Calculations on NH on NH-precovered Ru(10-15) (precoverage 8.9 nm⁻²) (simulation cell of 1.35 nm² in the surface plane) with rev-vdW-DF2 (remark: the layer rearranges into a higher form than its reference, and a lower one may exist) yield a shortest N–Ru bond length between adsorbate and surface of 1.98 Å and a r(N–H) within the adsorbate of 1.03 Å.